Calculated properties

| Formula | System | Functional | Remark | (0/-2) charge transition level above the VBM of amorphous In2O3 [eV] |
|---|---|---|---|---|
| O_i near the a-HfO2/a-In2O3 interface | 3.1 Å from interface 1 in a-HfO2, bonded to 3 Hf for q = 0 and to 3 Hf for q = -2 | HISS | one site in one model; includes a wider rearrangement of the stack; the defect moves or rebonds away from this site; not converged with the cell's size; its depth differs with its charge; the same calculation in HSE06 missed its lab check | 1.92 |